DFT results

We ran DFT-PBEsol on Cu3Au-type HfRh3 ((001) biaxial strain, ε = -3.6%) and found that its D_calc is 14.19 g/cc, its average distance from each atom to its closest neighbor is 2.655 Å, its shortest Rh–neighbor distance in the first coordination shell is 2.655 Å, its distance from Rh to its farthest first-shell neighbor is 2.760 Å and its out-of-plane strain normal to (001) is 3.898 %.

When MoRuTi2 (space group P4/mmm) is calculated with DFT-PBEsol, the D_calc is 8.266 g/cc, the average distance from each atom to its closest neighbor is 2.662 Å, the lattice parameter a is 3.071 Å, the c lattice constant is 6.237 Å and the avg. NN distance at the Mo site (8 neighbors) is 2.696 Å.

We ran DFT-PBEsol on Sc2NiPdSb2 (space group P-4m2) and found that its D_calc is 7.046 g/cc, its average distance from each atom to its closest neighbor is 2.648 Å, its average bond length from Ni to its 8 closest atoms is 2.638 Å and its average bond length from Pd to its 8 closest atoms is 2.707 Å.

When VAlN2 (space group P-4m2) is calculated with DFT-PBEsol, the D_calc is 4.069 g/cc, the average distance from each atom to its closest neighbor is 1.908 Å, the lattice parameter a is 3.121 Å, the c lattice constant is 4.438 Å and the avg. NN distance at the V site (4 neighbors) is 1.928 Å.

We ran DFT-PBEsol on VW3 (space group Fm-3m) and found that its D_calc is 16.66 g/cc, its average distance from each atom to its closest neighbor is 2.692 Å, its lattice parameter a is 6.216 Å, its average bond length from V to its 8 closest atoms is 2.692 Å and its average bond length from W to its 8 closest atoms is 2.692 Å.

When ordered Al0.5In0.5Sb (space group P-4m2) is calculated with DFT-PBEsol, the D_calc is 5.026 g/cc, the average distance from each atom to its closest neighbor is 2.716 Å, the average bond length from Al to its 4 closest atoms is 2.687 Å and the average bond length from In to its 4 closest atoms is 2.805 Å.

We ran DFT-r2SCAN on galena (PbS) (space group Fm-3m) (+1.5% biaxial strain in the (001) plane) and found that its D_calc is 7.260 g/cc, its average distance from each atom to its closest neighbor is 2.976 Å, its shortest S–neighbor distance in the first coordination shell is 2.976 Å, its distance from S to its farthest first-shell neighbor is 3.032 Å and its out-of-plane strain normal to (001) is -0.379 %. As measured, unstrained PbS (cubic, Fm-3m) has a density of 7.5973 g/cm³.

When CNTi2 (space group P4/mmm) is calculated with DFT-PBEsol, the D_calc is 5.275 g/cc, the average distance from each atom to its closest neighbor is 2.122 Å, the average bond length from C to its 6 closest atoms is 2.124 Å and the average bond length from N to its 6 closest atoms is 2.124 Å.

When LuPO3 (space group R-3c) is calculated with DFT-r2SCAN, the D_calc is 6.535 g/cc, the average distance from each atom to its closest neighbor is 1.803 Å, the lattice parameter a is 5.465 Å, the c lattice constant is 14.97 Å and the avg. NN distance at the P site (3 neighbors) is 1.688 Å.

We ran DFT-r2SCAN on CN3SiTi3 (space group P4mm) and found that its D_calc is 5.050 g/cc, its average distance from each atom to its closest neighbor is 1.986 Å, its lattice parameter a is 2.982 Å, its c lattice constant is 8.349 Å and its avg. NN distance at the Si site (6 neighbors) is 2.033 Å.

We ran DFT-PBEsol on Ba3PbF8 (space group Pm-3m) and found that its D_calc is 5.725 g/cc, its average distance from each atom to its closest neighbor is 2.599 Å, its lattice parameter a is 6.070 Å, its average bond length from Pb to its 8 closest atoms is 2.584 Å and its average bond length from Ba to its 8 closest atoms is 2.644 Å.

We ran DFT-PBEsol on TiNbH4 (space group P4/mmm) and found that its D_calc is 5.467 g/cc, its average distance from each atom to its closest neighbor is 1.912 Å, its average bond length from Ti to its 8 closest atoms is 1.905 Å and its average bond length from Nb to its 8 closest atoms is 1.947 Å.

When AgAl (space group I4_1/amd) is calculated with DFT-PBEsol, the D_calc is 6.891 g/cc, the average distance from each atom to its closest neighbor is 2.813 Å, the lattice parameter a is 3.978 Å, the c lattice constant is 8.214 Å and the avg. NN distance at the Ag site (12 neighbors) is 2.844 Å.

We ran DFT-r2SCAN on AlMoNbRh (space group P4mm) and found that its D_calc is 8.582 g/cc, its average distance from each atom to its closest neighbor is 2.680 Å, its lattice parameter a is 3.179 Å, its c lattice constant is 6.103 Å and its avg. NN distance at the Mo site (13 neighbors) is 2.869 Å.

We ran DFT-PBEsol on L12 PtAu3 (space group Pm-3m) and found that its D_calc is 19.84 g/cc, its average distance from each atom to its closest neighbor is 2.855 Å, its lattice parameter a is 4.037 Å, its average bond length from Pt to its 12 closest atoms is 2.855 Å and its average bond length from Au to its 12 closest atoms is 2.855 Å.

When Ni2In-type Mg2Sn (space group P6_3/mmc) is calculated with DFT-PBEsol, the D_calc is 4.131 g/cc, the average distance from each atom to its closest neighbor is 2.960 Å, the lattice parameter a is 5.001 Å, the c lattice constant is 6.209 Å and the average first-shell bond length around the Mg site is 3.204 Å. As measured, Mg2Sn (antifluorite, Fm-3m) has a density of 3.53 g/cm³.